1. cubic TaC(110) surface, t_film = 14.1 Å: GGA-PBEsol surface energy 3.61 J m⁻²; vs experiment: TaC (phase not stated): mean surface energy = 1.29 J/m² (1373 K)
2. Nb4C3N (Pm-3m): GGA-PBE volume per atom 11.2 Å3/atom
3. NiPtW(010) surface (Imm2), t_film = 5.6 Å: GGA-PBE average DOS within approximately ±0.2 eV of the Fermi level 1.462 states/eV per atom
4. Nb2TaN3 (R32), neutral Nb vacancy (V_{Nb}), (0001)-oriented, in-plane biaxial strain of -1%, supercell size 24 atoms: GGA-PBE net spin magnetic moment per cell 1.013 μB, maximum local spin moment 0.140 μB